Simulation summary

Crystal & System & Theory & Remark & Molecular adsorption energy (negative if bound) [eV] \\
\hline
OH-covered m-HfO$_{2}$(-111) (terminal hydroxyls: 2.3 nm⁻², bridging hydroxyls: 2.3 nm⁻²) & tetrakis(dimethylamido)hafnium adsorbed on a full inhibitor layer of aniline (bound by aniline + OH* → C6H6N* + H2O; 4.6 per nm²), less one molecule per cell,, 1.31 nm² supercell & r2SCAN+rVV10 & not checked against measurements & -0.75 \\